DFT results

With DFT (r2SCAN), we obtain for an extra Y atom in amorphous TaN (relaxed from the largest voids, mean over sites) (remark: not checked against measurements; a learned potential made the glass) a solution energy (against bulk Y) of -1.05 eV.
Calculations on the band of the Al-O stretch of OH bonded to two Al and Hf (mixed with the motion of the slab's own bonds; skeletal bend at Al bonded to six O; one mode per cell) at the reacting site before the step O-HfCl3* + H2O → O-HfCl2(OH)* + HCl (earlier: HfCl4 binds at O-H and loses Cl as HCl) on hydroxylated α-Al2O3(0001), with 15.3 bridging OH per nm² (1.4 nm² cell) with r2SCAN+rVV10 (remark: not checked against measurements; less sure, as it couples to atoms that were held) yield an infrared intensity (per cell, field normal to the surface) of 12 km/mol.
Calculations on a C atom (bonded to 3 H and N; one of 3 alike) of intact adsorbed NMe3 on clean (111) surface of copper (θ = 1.14 nm⁻²) with r2SCAN ΔSCF on r2SCAN+rVV10 geometries (remark: its lab check passed, but had no case like this) yield a core-level C 1s binding energy (from the Fermi level, calibrated to one measured line) of 285.70 eV.
Calculations on intermediate 2 of the aqueous Si(OH)2F-OSiH3 + HF reaction (Si-O bond breaking, cluster model of SiO2) (3 further explicit waters, etchant at 1 mol/L, associative path; at this point: adduct) with B3LYP-D4/C-PCM yield a Si-O distance (bond to the leaving group) of 1.866 Å.
Calculations on Mo on Ti's site in amorphous Ti42C17N41 (mean over sites) with DFT (r2SCAN) (remark: not checked against measurements; a learned potential made the glass) yield a substitution energy (against bulk Mo and bulk Ti) of 2.36 eV.
Calculations on the transition state of the gas-phase protolysis Ni(CH2CHCH2)Cp + HI → NiCpI + CH3CHCH2 (triplet path) with ωB97X-D3(BJ) yield a magnitude of the imaginary frequency of 172 cm-1, a total Hirshfeld charge on the first reactant's atoms of -0.10 e and a net spin population on the first reactant's atoms of 1.97.
Calculations on the reaction TiSi(s) + SiH4(g) → TiSi2(s) + 2 H2(g) with rev-vdW-DF2 (remark: not checked against measurements) yield an electronic reaction energy of -0.32 eV, a reaction free energy with each gas at 1 bar (200 °C) of -0.86 eV, a reaction free energy with each gas at 1 bar (300 °C) of -0.96 eV and a reaction free energy with each gas at 1 bar (400 °C) of -1.06 eV.
With HSE06 on r2SCAN+rVV10 geometries, we obtain for Y-doped rocksalt Al0.83Sc0.17N with 2.08% of the cation sites substituted (stress-free, Al39Sc8YN48 SQS supercell, one configuration) (remark: not checked against measurements) a highest filled level relative to the wurtzite phase's (aligned at the anions) of 1.24 eV and a lowest empty level relative to the wurtzite phase's (aligned at the anions) of -0.66 eV.
With hybrid DFT (HSE06), we obtain for Sn on Bi's site in free-standing monolayer BiOCl a most stable charge with Fermi level in mid gap of 1 e, a highest stable charge of 1 e and a lowest stable charge of -1 e.
With PBEsol ΔSCF on HSE06 geometries, we obtain for an O atom (bonded to 1 Si at 1.68 Å, 1 Zr at 2.06 Å and 1 Hf at 2.26 Å; 2.1 Å from the defect's centre; 0.1 Å into the amorphous SiO2 from the interface) at an O vacancy (charge -1; spin moment 1 μB; 0.3 Å into the orthorhombic Hf0.5Zr0.5O2 from the interface) in a stack of orthorhombic Hf0.5Zr0.5O2(100)/amorphous SiO2 stack (remark: atoms' shifts narrowly missed their lab check; one small model of the interface; the alloy is an ordered stand-in) an initial-state part of the O 1s shift (relative to the same atom without the defect) of -0.41 eV and a final-state (screening) part of the O 1s shift (relative to the same atom without the defect) of -0.40 eV.
With HSE06 at r2SCAN's lattice, we obtain for interstitial H next to Si-site As (H_i–As_Si) in 4H-SiC in P6_3mc (4H polytype, charge 0, Cs symmetry, local vibrational mode: the highest of 3) a harmonic wavenumber of 1506 cm-1.
Calculations on CHC(a) → CH(a) + C(a), CoSi(100), Co/Si termination with harmonic transition-state theory on RPBE//rev-vdW-DF2 (remark: the surface itself rearranges) yield a log10 of the backward rate constant in s⁻¹ (300 °C, per site at unit coverages) of 6.9.
Calculations on wurtzite ZnO doped with 33.3% Ca on the cation sites (stress-free, Zn32Ca16O48 SQS supercell, one configuration) with r2SCAN+rVV10 yield a density of 4.593 g/cm³, an effective polar phonon frequency (perpendicular to c) of 392 cm-1 and an effective polar phonon frequency (along c) of 314 cm-1.
Calculations on one Cl2 molecule in porous OSG (SiCOH) with CH3/Si = 2/3 (Si27C18O45H54 cell) (energetically preferred site in one glass model, centered 3.02 Å from the nearest atom of the unperturbed network, closest approach Cl–O at 2.69 Å) with r2SCAN+rVV10 (remark: not checked against measurements; the glass is a bond-switching model; for the intact gas, which may also react with the glass) yield a solution energy (from the free gas, negative if bound) of -0.46 eV and a zero-point correction to the solution energy of 0.02 eV.
Calculations on Cr on Si's site in diamond cubic Si in Fd-3m (charge 0, spin 1, about Td symmetry) with r2SCAN on HSE06 geometries (remark: may be spin-contaminated) yield a net spin on all the Cr atoms of 3.06 electrons and a net spin on all the Si atoms of -1.06 electrons.
Calculations on intact adsorbed EtCOOH on bare TiN(100) surface (θ = 0.86 nm⁻²) with r2SCAN on r2SCAN+rVV10 geometries (remark: at best metastable, as a reacted form is lower) yield a work function with the adsorbate of 2.34 eV.